Calculations on CHCC(ads) → CH(ads) + C2(ads) on mixed-terminated (Si/Ti) Ti5Si3(0001) with RPBE//rev-vdW-DF2 (remark: the program warned about an electronic state) yield an activation energy from the adsorbed reactant of 1.48 eV.
Calculations on the reaction NiCp2* → Ni(Cp)* + (Cp)* on Ni/Si-terminated NiSi(111) precovered with 2.6 N(CH3)2 per nm² (1.54 nm² cell) with rev-vdW-DF2 (remark: this method missed its lab check on clean surfaces' barriers; only an estimate, as no saddle converged) yield an activation energy from the adsorbed reactant of 1.36 eV.